Computed values

Formula	Case	Method	Remark	Initial-state Si 2p binding-energy shift from the perfect crystal (one atom 3.8 Å from the defect's centre) [eV]	Initial-state Si 2p binding-energy shift from the perfect crystal (one atom 3.9 Å from the defect's centre) [eV]	Initial-state Si 2p binding-energy shift from the perfect crystal (one atom 4.3 Å from the defect's centre) [eV]	Initial-state Si 2p binding-energy shift from the perfect crystal (mean over 3 atoms 4.6 Å from the defect's centre) [eV]
c-silicon	substitutional C impurity adjacent to F at an interstitial site, net charge -1 e	DFT (r2SCAN)	such values missed their lab check; one k-point can split like atoms by about 0.3 eV; the frozen core may make Si's shifts 10 to 20% too large	-0.46	-0.44	-0.31	-0.21